DFT results

PBEsol run on tetragonal MgO2Zn (P4/mmm, No. 123) finished: cell length a = 3.004 angstrom, unit-cell parameter c = 4.238 angstrom, density ρ = 5.284 g cm⁻³, mean nearest-neighbor separation = 2.119 angstrom, minimum distance from Zn to its nearest neighbors = 2.119 angstrom, longest Zn–neighbour distance in the first coordination sphere = 2.124 angstrom